DFT results

When the mean line of the regular Si atoms inside the amorphous SiO2 in a stack of amorphous SiO2 film on a β-Ga2O3(001) substrate is calculated with PBEsol ΔSCF on HSE06 geometries (remark: one small model of the interface), the core-level Si 2p binding energy (from the valence band maximum of β-Ga2O3, calibrated to one measured line) is 100.57 eV. When the mean line of the regular Si atoms inside the amorphous SiO2 on the channel's lower face in a stack of HfO2/SiO2 on Si(001) is calculated with HSE06 ΔSCF (remark: one small model of the interface; includes this model's interface dipole), the EB(Si 2p) relative to E_VBM(Si), calibrated to one measured peak is 103.06 eV.